At the r2SCAN meta-GGA level, Ti8In4CN3 (P-3m1) shows an interband ε2 averaged over 800–2500 nm of 30.
According to r2SCAN + spin-orbit coupling, C11H14BrNO3S (P-1) has a valence-band spin splitting of 0.00 meV, a k-linear spin-splitting coefficient of the valence band of 0.00 eV Å, a spin splitting of the conduction band of 0.00 meV and a conduction band spin splitting parameter αc of 0.00 eV Å.
At the r2SCAN meta-GGA level, Y2RuPtC (P4/mmm) shows an Y 4d orbital occupancy per atom of 1.9, a centre of gravity of the occupied Y 4d states with respect to the Fermi energy of -2.66 eV, a Ru 4d orbital occupancy per atom of 7.1, a centre of gravity of the occupied Ru 4d states with respect to the Fermi energy of -2.52 eV, a Pt 5d orbital occupancy per atom of 9.1 and a centre of gravity of the occupied Pt 5d states with respect to the Fermi energy of -2.92 eV.
According to r2SCAN+U, LiMn(PO4)(OH) (P-1) has an abs(CQ) for H of 0.209 MHz, a highest H NQR frequency of 0.162 MHz, an electric field gradient Vzz at P of -2.28 ×10²¹ V/m² and a P-site field-gradient asymmetry parameter of 0.92.
At the r2SCAN meta-GGA level, KSnF5 (C2/c) shows a formation energy from the elements of -2.87 eV per atom.
According to r2SCAN meta-GGA, LaMg2AuGe (I4mm) has a La 5d orbital occupancy per atom of 2.2, a centre of gravity of the occupied La 5d states with respect to the Fermi energy of -2.20 eV, a La 4f orbital occupancy per atom of 0.2, a centre of gravity of the occupied La 4f states with respect to the Fermi energy of -1.61 eV, an Au 5d orbital occupancy per atom of 9.7 and a centre of gravity of the occupied Au 5d states with respect to the Fermi energy of -5.07 eV.
At the r2SCAN meta-GGA level, Ta6O (C2/m) shows a volume per atom of 16.3 Å3/atom.
At the r2SCAN meta-GGA level, Sr2CaNbO6 (P21/c) shows a stiffness coefficient c46 of -6.0 GPa.
At the r2SCAN meta-GGA level, Ni2InGe (P21/m) shows a formation energy from the elements of -0.20 eV per atom.
At the r2SCAN meta-GGA level, Mg3(BO3)F3 (P6_3/m) shows a K0 of 117 GPa.
At the r2SCAN meta-GGA level, Sc2AsP (R-3m) shows a shear modulus G of 64.9 GPa, a Young's modulus (Y) of 159 GPa, a Poisson's ratio of 0.23, a D_calc of 4.14 g/cm³, a bulk modulus −V(∂P/∂V) of 97.0 GPa and an AU of 0.34.
According to r2SCAN meta-GGA, monoclinic strontium chromate has an average Sr Bader charge of 1.70 e, an average Cr Bader charge of 2.19 e and an average O Bader charge of -0.97 e.
According to r2SCAN meta-GGA, TaRh9Sn2 (P4/mmm) has a density of states at the Fermi level with spin-orbit coupling of 0.68 per eV per atom.
At the HSE06 hybrid DFT level, C38H24Co2N6O10 (P-1) shows a calculated minimum direct energy gap of 3.35 eV.
According to r2SCAN meta-GGA, MnCu2Zn (Pmn2_1) has a formation energy from the elements of -0.07 eV per atom.
At the r2SCAN meta-GGA level, HfFeAl (Amm2) shows a Hf 5d orbital occupancy per atom of 3.1, a centre of gravity of the occupied Hf 5d states with respect to the Fermi energy of -2.09 eV, a Fe 3d orbital occupancy per atom of 6.8, a centre of gravity of the occupied Fe 3d states with respect to the Fermi energy of -2.42 eV, an Al 3p orbital occupancy per atom of 2.5 and a centre of gravity of the occupied Al 3p states with respect to the Fermi energy of -3.31 eV.
At the r2SCAN+U level, LaCu3Cr4O12 (Im-3) shows a Young's modulus (Y) of 313 GPa, a Poisson's ratio of 0.27, a D_calc of 6.18 g/cm³, a bulk modulus −V(∂P/∂V) of 223 GPa, an AU of 0.04 and a B/G of 1.81.
According to HSE06 hybrid DFT, Fe2IrO6 (Pnnm) has a largest absolute integrated magnetization in any Fe atomic sphere of 3.92 μB, a largest absolute integrated magnetization in any Ir atomic sphere of 1.09 μB and a largest absolute integrated magnetization in any O atomic sphere of 0.29 μB.
At the r2SCAN+U+rVV10 level, Sr2PbMnBr8 (P2/m) shows a b-axis hole mass mh,b of 0.85 m_e, an effective mass of holes in a direction inclined at 11° to [10−1] of 0.95 m_e and an effective mass of holes in a direction inclined at 14° to [101] of 3.5 m_e.
At the r2SCAN meta-GGA level, Rh3BiH (Pm-3m) shows a D(EF) of 0.61 per eV per atom.
According to r2SCAN meta-GGA, V2CuAu (P4mm) has a reflectance (λ = 450 nm) of 59 %, a reflectance (λ = 550 nm) of 59 %, a reflectance (λ = 633 nm) of 60 % and a reflectance (λ = 650 nm) of 60 %.
According to r2SCAN meta-GGA, Sc4SbN2S (P-6m2) has a real part of the relative permittivity at 633 nm of -1.4 and an ε″(633 nm) of 8.0.
According to r2SCAN meta-GGA, LiCr5S8 (Cm) has an average Li Bader charge of 0.91 e, an average Cr Bader charge of 1.39 e and an average S Bader charge of -0.98 e.
At the r2SCAN meta-GGA level, Ba3Pd4In4 (Immm) shows a mean Bader basin volume V_Bader of Ba of 26.0 Å3, a mean Bader basin volume V_Bader of Pd of 26.9 Å3 and a mean Bader basin volume V_Bader of In of 24.2 Å3.